DFT results

When N on Ga's site in wurtzite GaN (P63mc) (charge +3, spin 1/2, about Cs symmetry, nucleus: Ga with 4 N at 1.94 to 1.96 Å, 4.73 Å from the atom with the most spin, mean of 2 alike) is calculated with r²SCAN on HSE06 geometries (remark: the sign means little, as η is near 1), the e²qQ/h for ⁶⁹Ga is -4.22 MHz.